The reaction [C6H5N3]* + Mo(CO)6 → [C6H5N3]Mo(CO)5* + CO at a full inhibitor layer of benzotriazole (bound by benzotriazole → C6H5N3*; 2.0 per nm²) on clean W(110) (10 Pa gas pressure, 1.48 nm² cell) was studied in transition-state theory on optB88-vdW//r2SCAN+rVV10 (remark: not checked against measurements; with estimated vibrations), where its log10 of the rate constant of the reaction from the adsorbed state in s⁻¹ (250 °C) equals 0.7.
Within transition-state theory on rev-vdW-DF2//r2SCAN+rVV10, the reaction Mo(PhEt)2 → Mo(PhEt)* + PhEt* (Mo(PhEt)2 = bis(ethylbenzene)molybdenum) at a full inhibitor layer of trimethoxy(propyl)silane (bound by Si(nPr)(OMe)3 → SiC5H13O2* + CH3O*; 1.7 per nm²), less one molecule per cell, on bare TiN(100) (1.78 nm² cell, gas at 10 Pa) (remark: not checked against measurements; a spectator ligand has slipped on or left its metal; an unconfirmed saddle; its electronic state is in doubt; with estimated vibrations) is found to have a log10 of the rate constant of the reaction from the adsorbed state in s⁻¹ (250 °C) of -6.7.
Within transition-state theory on ωB97M-V//r2SCAN+rVV10, the reaction O-H* + PH2(tBu) → O-PH(tBu)* + H2 (PH2(tBu) = (tert-butyl)phosphine) on a-Si2N2O surface with 1.7 NH2 nm⁻², 3.4 OH nm⁻² and 3.4 NH nm⁻² (10 Pa gas pressure, 1.18 nm² cell) (remark: r2SCAN+rVV10 missed its lab check on sticking probabilities; its edge-sharing tetrahedra may be unusually reactive; one patch of a glass that a learned potential made; the slab has a lower form; with estimated vibrations) is found to have a log10 of the rate constant of the reaction from the adsorbed state in s⁻¹ (250 °C) of -13.9.
Within transition-state theory on rev-vdW-DF2//r2SCAN+rVV10, the reaction O-H* + Hf(MeCp)2Me2 → O-Hf(MeCp)2Me* + CH4 (Hf(MeCp)2Me2 = dimethylbis(methylcyclopentadienyl)hafnium) at a full inhibitor layer of aniline (bound by aniline + OH* → C6H6N* + H2O; 4.2 per nm²), less one molecule per cell, on amorphous HfO2 with 6.7 OH per nm² (1.19 nm² cell, gas at 10 Pa) (remark: not checked against measurements; a surface atom is drawn up, over an unknown barrier; an unconfirmed saddle; one patch of a glass that a learned potential made; with estimated vibrations) is found to have a log10 of the rate constant of the reaction from the adsorbed state in s⁻¹ (250 °C) of -8.9.
Within transition-state theory on optB88-vdW//r2SCAN+rVV10, the reaction O-H* + MoCl5 → O-MoCl4* + HCl at a full inhibitor layer of butanoic acid (bound by nPrCOOH + OH* → C4H7O2* + H2O; 4.5 per nm²) on amorphous Al2O3 surface bearing 7.2 OH groups per nm² (10 Pa gas pressure, 1.11 nm² cell) (remark: not checked against measurements; from a constrained structure, not a true saddle; one patch of a glass that a learned potential made; the slab has a lower form; with estimated vibrations) is found to have a log10 of the rate constant of the reaction from the adsorbed state in s⁻¹ (400 °C) of -18.9.
The reaction [C5HF6O2]* + RuO4 → [C5HF6O2]O2RuO2* at a full inhibitor layer of hexafluoroacetylacetone (enol) (bound by Hhfac → C5HO2F6* + ½ H2; 2.5 per nm²) on bare Ru(0001) (1.57 nm² cell, gas at 10 Pa) was studied in transition-state theory on optB88-vdW//r2SCAN+rVV10 (remark: not checked against measurements; with estimated vibrations), where its log10 of the rate constant of the reaction from the adsorbed state in s⁻¹ (250 °C) equals 2.3.
The reaction O-H* + Hf(NEtMe)4 → O-Hf(NEtMe)3* + HNEtMe (Hf(NEtMe)4 = tetrakis(ethylmethylamido)hafnium) at a full inhibitor layer of butylphosphonic acid (bound by BuPO3H2 + OH* → PC4H10O3* + H2O; 3.4 per nm²) on amorphous SiO2 with 4.1 OH per nm² (1.45 nm² cell, gas at 10 Pa) was studied in transition-state theory on optB88-vdW//r2SCAN+rVV10 (remark: not checked against measurements; from a constrained structure, not a true saddle; one patch of a glass that a learned potential made; the slab has a lower form; with estimated vibrations), where its log10 of the rate constant of the reaction from the adsorbed state in s⁻¹ (250 °C) equals -45.2.
Within transition-state theory on rev-vdW-DF2//r2SCAN+rVV10, the reaction O-H* + Ru(EtCp)2 → O-Ru(EtCp)* + EtCpH (Ru(EtCp)2 = bis(ethylcyclopentadienyl)ruthenium) at a full inhibitor layer of acetic acid (bound by AcOH + OH* → C2H3O2* + H2O; 5.7 per nm²), less one molecule per cell, on wurtzite-structure (B4) CoO(0001) with 5.7 bridging OH per nm², standing in for the native oxide of cobalt (10 Pa gas pressure, 1.40 nm² cell) (remark: not checked against measurements; from a constrained structure, not a true saddle; this method nearly closes the oxide's gap; with estimated vibrations) is found to have a log10 of the rate constant of the reaction from the adsorbed state in s⁻¹ (250 °C) of -18.6.
Within transition-state theory on rev-vdW-DF2//r2SCAN+rVV10, the reaction [C5H7O2]* + Mo(NMe2)4 → NMe2* + [C5H7O2]Mo(NMe2)3* (Mo(NMe2)4 = tetrakis(dimethylamido)molybdenum) at a full inhibitor layer of acetylacetone (enol) (bound by Hacac → C5H7O2* + ½ H2; 3.3 per nm²) on clean Mo(110) (10 Pa gas pressure, 1.54 nm² cell) (remark: not checked against measurements; from a constrained structure, not a true saddle; with estimated vibrations) is found to have a log10 of the rate constant of the reaction from the adsorbed state in s⁻¹ (250 °C) of -34.8.
Within transition-state theory on optB88-vdW//r2SCAN+rVV10, the reaction O-H* + HfCpCl3 → O-HfCl3* + CpH (HfCpCl3 = trichloro(cyclopentadienyl)hafnium) on β-Si3N4(0001) slab carrying 6.0 OH and 6.0 NH surface groups per nm² (10 Pa gas pressure, 1.50 nm² cell) (remark: r2SCAN+rVV10 missed its lab check on sticking probabilities; includes a surface proton's move; the slab has a lower form; with estimated vibrations) is found to have a log10 of the rate constant of the reaction from the adsorbed state in s⁻¹ (250 °C) of -2.0.
The reaction O-[C6H11]* + Ru(EtCp)2 → O-Ru(EtCp)* + [C6H11]EtCp (Ru(EtCp)2 = bis(ethylcyclopentadienyl)ruthenium) at a full inhibitor layer of 3-hexyne (bound by hexyne + H* → C6H11*; 3.0 per nm²), less one molecule per cell, on hydroxylated ZrO2(-111) in the monoclinic phase, with 4.5 bridging OH/nm² (10 Pa gas pressure, 1.33 nm² cell) was studied in transition-state theory on HSE06-D3(BJ)//r2SCAN+rVV10 (remark: not checked against measurements; from a constrained structure, not a true saddle; the reference layer relaxed to a lower form; with estimated vibrations), where its log10 of the rate constant of the reaction from the adsorbed state in s⁻¹ (250 °C) equals -23.1.
The reaction [C12H28NSi]* + Hf(NMe2)4 → NMe2* + [C12H28NSi]Hf(NMe2)3* (Hf(NMe2)4 = tetrakis(dimethylamido)hafnium) at a full inhibitor layer of (dimethylamino)dimethyl(octyl)silane (bound by SiMe2(nOct)(NMe2) → SiC12H28N* + ½ H2; 1.3 per nm²) on clean Cu(111) (10 Pa gas pressure, 1.48 nm² cell) was studied in transition-state theory on optB88-vdW//r2SCAN+rVV10 (remark: not checked against measurements; an unconfirmed saddle; with estimated vibrations), where its log10 of the rate constant of the reaction from the adsorbed state in s⁻¹ (250 °C) equals -7.7.